{"compound": "ScAu", "space_group": "Pm-3m", "system": "(111) surface", "method": "r2SCAN+rVV10", "work function Φ [eV]": 3.32}
{"compound": "Sr2Ga(210)", "space_group": "Pnma", "method": "PBEsol", "work function Φ [eV]": 2.77}
{"compound": "ZrNi2Al5", "space_group": "I4/mmm", "system": "(101) surface, no spin", "method": "r2SCAN+rVV10", "work function Φ [eV]": 4.56}
{"compound": "Ti5CuSb3(10-10)", "space_group": "P6_3/mcm", "method": "r2SCAN", "work function Φ [eV]": 4.33}
{"compound": "Sc2BiS(10-14)", "space_group": "R-3m", "method": "r2SCAN", "work function Φ [eV]": 3.60}
{"compound": "DyHfB4", "space_group": "P6/mmm", "system": "(10-13) surface", "method": "r2SCAN", "work function Φ [eV]": 3.14}
{"compound": "NiIr3Si2(100)", "space_group": "P2_1/m", "system": "without spin polarization", "method": "r2SCAN", "work function Φ [eV]": 4.86}
{"compound": "ZrRu3C(110)", "space_group": "Pm-3m", "method": "r2SCAN", "work function Φ [eV]": 4.32}